DD-RSH-CAM predicts that the Hf_{Ga} defect in ordered Ga0.5Al0.5Sb (P-4m2, No. 115) (alloy with ordered site occupancies) has a d_min(Hf–Sb), q = +1 of 2.78 angstrom, a distance of the Hf atom from the lattice site, charge +1 of 0.05 angstrom, a d_min(Hf–Sb), q = 0 of 2.78 angstrom and a distance of the Hf atom from the lattice site, charge 0 of 0.04 angstrom.